First-principles data

PBEsol gives Co4Pd3Ni3 in Cm an average DOS within approximately ±0.4 eV of the Fermi level of 1.148 states/eV per atom, a spin polarisation in the vicinity of the Fermi level of -70.10 % and a largest atomic spin magnetic moment of 1.897 μB.